Calculated properties

bare, unpassivated (10$\bar{1}$0) GaN, surface Ga atom (bonded to 4 N, and to Al of the adsorbate; 1.2 Å below the adsorbate-free surface's top heavy atom) beside intact adsorbed AlCl3, surface coverage 1.01 nm⁻² | r²SCAN+rVV10 (remark: at best metastable, as a reacted form is lower) | shortest Ga–N bond length: 1.86 Å | largest bonded Ga–N distance: 1.95 Å | gallium–aluminum bond distance to the adsorbate: 2.53 Å